Calculated properties

r2SCAN gives scheelite-type CaCrO4 a square root of the per-axis mean-square displacement (MSD) of Ca at 0 K of 0.050 Å, a square root of the per-axis mean-square displacement (MSD) of Cr at 0 K of 0.039 Å and a square root of the per-axis mean-square displacement (MSD) of O at 0 K of 0.061 Å.

r2SCAN predicts that Ga1 In3 O6 (R-3, rhombohedral) has a square root of the per-axis mean-square displacement (MSD) of In at 0 K of 0.032 Å, a square root of the per-axis mean-square displacement (MSD) of Ga at 0 K of 0.036 Å and a square root of the per-axis mean-square displacement (MSD) of O at 0 K of 0.053 Å.

r2SCAN+rVV10 gives As1 Ca2 O1 Sb1 Sr2 (I4mm, tetragonal) a square root of the per-axis mean-square displacement (MSD) of Sr at 0 K of 0.045 Å, a square root of the per-axis mean-square displacement (MSD) of Ca at 0 K of 0.050 Å, a square root of the per-axis mean-square displacement (MSD) of Sb at 0 K of 0.038 Å, a square root of the per-axis mean-square displacement (MSD) of As at 0 K of 0.044 Å and a square root of the per-axis mean-square displacement (MSD) of O at 0 K of 0.061 Å.

r2SCAN+rVV10 predicts that B2 H4 Li2 O8 (P21/c, monoclinic) has a square root of the per-axis mean-square displacement (MSD) of Li at 0 K of 0.086 Å, a square root of the per-axis mean-square displacement (MSD) of H at 0 K of 0.132 Å, a square root of the per-axis mean-square displacement (MSD) of B at 0 K of 0.055 Å and a square root of the per-axis mean-square displacement (MSD) of O at 0 K of 0.059 Å.

r2SCAN gives As4 Cd1 Mg1 Si2 (I-4, tetragonal) a square root of the per-axis mean-square displacement (MSD) of Mg at 0 K of 0.061 Å, a square root of the per-axis mean-square displacement (MSD) of Cd at 0 K of 0.045 Å, a square root of the per-axis mean-square displacement (MSD) of Si at 0 K of 0.049 Å and a square root of the per-axis mean-square displacement (MSD) of As at 0 K of 0.042 Å.

r2SCAN predicts that Na2Se2O7 (P-1) has a square root of the per-axis mean-square displacement (MSD) of Na at 0 K of 0.071 Å, a square root of the per-axis mean-square displacement (MSD) of Se at 0 K of 0.042 Å and a square root of the per-axis mean-square displacement (MSD) of O at 0 K of 0.068 Å.

r2SCAN+U predicts that Ba3 Mn1 O9 Ti2 (P63mc, hexagonal) has a square root of the per-axis mean-square displacement (MSD) of Ba at 0 K of 0.035 Å, a square root of the per-axis mean-square displacement (MSD) of Mn at 0 K of 0.036 Å, a square root of the per-axis mean-square displacement (MSD) of Ti at 0 K of 0.037 Å and a square root of the per-axis mean-square displacement (MSD) of O at 0 K of 0.056 Å.

r2SCAN gives scottyite (BaCu2Si2O7) a square root of the per-axis mean-square displacement (MSD) of Ba at 0 K of 0.039 Å, a square root of the per-axis mean-square displacement (MSD) of Cu at 0 K of 0.041 Å, a square root of the per-axis mean-square displacement (MSD) of Si at 0 K of 0.042 Å and a square root of the per-axis mean-square displacement (MSD) of O at 0 K of 0.058 Å.

r2SCAN+U predicts that MnTiO3-I has a square root of the per-axis mean-square displacement (MSD) of Mn at 0 K of 0.043 Å, a square root of the per-axis mean-square displacement (MSD) of Ti at 0 K of 0.039 Å and a square root of the per-axis mean-square displacement (MSD) of O at 0 K of 0.055 Å.

r2SCAN predicts that hcp Al (P63/mmc) has a square root of the per-axis mean-square displacement (MSD) of Al at 0 K of 0.057 Å.

r2SCAN predicts that B6 O18 Sn1 Sr7 (R-3, rhombohedral) has a square root of the per-axis mean-square displacement (MSD) of Sr at 0 K of 0.042 Å, a square root of the per-axis mean-square displacement (MSD) of Sn at 0 K of 0.031 Å, a square root of the per-axis mean-square displacement (MSD) of B at 0 K of 0.054 Å and a square root of the per-axis mean-square displacement (MSD) of O at 0 K of 0.061 Å.

r2SCAN+rVV10 gives As1 Ca2 Sb1 Zn1 (P21/m, monoclinic) a square root of the per-axis mean-square displacement (MSD) of Ca at 0 K of 0.057 Å, a square root of the per-axis mean-square displacement (MSD) of Zn at 0 K of 0.051 Å, a square root of the per-axis mean-square displacement (MSD) of Sb at 0 K of 0.042 Å and a square root of the per-axis mean-square displacement (MSD) of As at 0 K of 0.045 Å.

r2SCAN gives Mg4B6O12Se (I-43m) a square root of the per-axis mean-square displacement (MSD) of Mg at 0 K of 0.052 Å, a square root of the per-axis mean-square displacement (MSD) of B at 0 K of 0.049 Å, a square root of the per-axis mean-square displacement (MSD) of O at 0 K of 0.051 Å and a square root of the per-axis mean-square displacement (MSD) of Se at 0 K of 0.041 Å.

r2SCAN gives EuFe4Sb12 (Im-3) a square root of the per-axis mean-square displacement (MSD) of Eu at 0 K of 0.043 Å, a square root of the per-axis mean-square displacement (MSD) of Fe at 0 K of 0.038 Å and a square root of the per-axis mean-square displacement (MSD) of Sb at 0 K of 0.036 Å.

r2SCAN+rVV10 gives As1 In1 S4 (I-4, tetragonal) a square root of the per-axis mean-square displacement (MSD) of In at 0 K of 0.044 Å, a square root of the per-axis mean-square displacement (MSD) of As at 0 K of 0.043 Å and a square root of the per-axis mean-square displacement (MSD) of S at 0 K of 0.059 Å.

r2SCAN gives Mn1 Mo1 N2 (Pbcm, orthorhombic) a square root of the per-axis mean-square displacement (MSD) of Mn at 0 K of 0.044 Å, a square root of the per-axis mean-square displacement (MSD) of Mo at 0 K of 0.027 Å and a square root of the per-axis mean-square displacement (MSD) of N at 0 K of 0.050 Å.

r2SCAN predicts that Be2 Ge1 P4 Sn1 (I-4, tetragonal) has a square root of the per-axis mean-square displacement (MSD) of Be at 0 K of 0.067 Å, a square root of the per-axis mean-square displacement (MSD) of Sn at 0 K of 0.036 Å, a square root of the per-axis mean-square displacement (MSD) of Ge at 0 K of 0.039 Å and a square root of the per-axis mean-square displacement (MSD) of P at 0 K of 0.047 Å.

r2SCAN predicts that As1 Ga1 S1 Zn1 (R3m, rhombohedral) has a square root of the per-axis mean-square displacement (MSD) of Zn at 0 K of 0.048 Å, a square root of the per-axis mean-square displacement (MSD) of Ga at 0 K of 0.042 Å, a square root of the per-axis mean-square displacement (MSD) of As at 0 K of 0.040 Å and a square root of the per-axis mean-square displacement (MSD) of S at 0 K of 0.050 Å.

r2SCAN+rVV10 predicts that Br4 Nb1 O1 Tl1 (C2, monoclinic) has a square root of the per-axis mean-square displacement (MSD) of Tl at 0 K of 0.049 Å, a square root of the per-axis mean-square displacement (MSD) of Nb at 0 K of 0.039 Å, a square root of the per-axis mean-square displacement (MSD) of O at 0 K of 0.063 Å and a square root of the per-axis mean-square displacement (MSD) of Br at 0 K of 0.051 Å.

r2SCAN gives Bi4Ta2O11 (P-1) a square root of the per-axis mean-square displacement (MSD) of Bi at 0 K of 0.033 Å, a square root of the per-axis mean-square displacement (MSD) of Ta at 0 K of 0.028 Å and a square root of the per-axis mean-square displacement (MSD) of O at 0 K of 0.061 Å.

r2SCAN predicts that Rh4 Si3 Sr1 (P4/mmm, tetragonal) has a square root of the per-axis mean-square displacement (MSD) of Sr at 0 K of 0.039 Å, a square root of the per-axis mean-square displacement (MSD) of Rh at 0 K of 0.034 Å and a square root of the per-axis mean-square displacement (MSD) of Si at 0 K of 0.047 Å.

r2SCAN predicts that Cr1 Se4 Ti1 V1 (Cm, monoclinic) has a square root of the per-axis mean-square displacement (MSD) of Cr at 0 K of 0.043 Å, a square root of the per-axis mean-square displacement (MSD) of Ti at 0 K of 0.046 Å, a square root of the per-axis mean-square displacement (MSD) of V at 0 K of 0.044 Å and a square root of the per-axis mean-square displacement (MSD) of Se at 0 K of 0.040 Å.

r2SCAN predicts that Ca1 O3 Sr2 (Fddd, orthorhombic) has a square root of the per-axis mean-square displacement (MSD) of Sr at 0 K of 0.038 Å, a square root of the per-axis mean-square displacement (MSD) of Ca at 0 K of 0.047 Å and a square root of the per-axis mean-square displacement (MSD) of O at 0 K of 0.061 Å.

r2SCAN gives F3 Pd1 Tl1 (Pm-3m, cubic) a square root of the per-axis mean-square displacement (MSD) of Tl at 0 K of 0.048 Å, a square root of the per-axis mean-square displacement (MSD) of Pd at 0 K of 0.035 Å and a square root of the per-axis mean-square displacement (MSD) of F at 0 K of 0.079 Å.

r2SCAN+rVV10 gives Pd2 Se3 (Cmcm, orthorhombic) a square root of the per-axis mean-square displacement (MSD) of Pd at 0 K of 0.040 Å and a square root of the per-axis mean-square displacement (MSD) of Se at 0 K of 0.044 Å.

r2SCAN predicts that Ca1 O6 Si1 Te1 (P312, trigonal) has a square root of the per-axis mean-square displacement (MSD) of Ca at 0 K of 0.047 Å, a square root of the per-axis mean-square displacement (MSD) of Si at 0 K of 0.041 Å, a square root of the per-axis mean-square displacement (MSD) of Te at 0 K of 0.028 Å and a square root of the per-axis mean-square displacement (MSD) of O at 0 K of 0.052 Å.

r2SCAN predicts that Cd1 Mo3 O12 Th1 (P63/m, hexagonal) has a square root of the per-axis mean-square displacement (MSD) of Cd at 0 K of 0.040 Å, a square root of the per-axis mean-square displacement (MSD) of Th at 0 K of 0.029 Å, a square root of the per-axis mean-square displacement (MSD) of Mo at 0 K of 0.036 Å and a square root of the per-axis mean-square displacement (MSD) of O at 0 K of 0.066 Å.

r2SCAN predicts that In1 S6 Sc1 Y2 (R3, rhombohedral) has a square root of the per-axis mean-square displacement (MSD) of Y at 0 K of 0.042 Å, a square root of the per-axis mean-square displacement (MSD) of Sc at 0 K of 0.048 Å, a square root of the per-axis mean-square displacement (MSD) of In at 0 K of 0.041 Å and a square root of the per-axis mean-square displacement (MSD) of S at 0 K of 0.053 Å.

r2SCAN+rVV10 predicts that Cl4 Ga1 Na1 (P212121, orthorhombic) has a square root of the per-axis mean-square displacement (MSD) of Na at 0 K of 0.087 Å, a square root of the per-axis mean-square displacement (MSD) of Ga at 0 K of 0.050 Å and a square root of the per-axis mean-square displacement (MSD) of Cl at 0 K of 0.067 Å.

r2SCAN gives Ba4 O10 Ru3 (Cmce, orthorhombic) a square root of the per-axis mean-square displacement (MSD) of Ba at 0 K of 0.038 Å, a square root of the per-axis mean-square displacement (MSD) of Ru at 0 K of 0.031 Å and a square root of the per-axis mean-square displacement (MSD) of O at 0 K of 0.060 Å.

r2SCAN predicts that thiospinel CuIr2S4 (Fd-3m) has a square root of the per-axis mean-square displacement (MSD) of Cu at 0 K of 0.047 Å, a square root of the per-axis mean-square displacement (MSD) of Ir at 0 K of 0.029 Å and a square root of the per-axis mean-square displacement (MSD) of S at 0 K of 0.044 Å.

r2SCAN predicts that O2 Pr2 Te1 (I4/mmm, tetragonal) has a square root of the per-axis mean-square displacement (MSD) of Pr at 0 K of 0.033 Å, a square root of the per-axis mean-square displacement (MSD) of O at 0 K of 0.055 Å and a square root of the per-axis mean-square displacement (MSD) of Te at 0 K of 0.042 Å.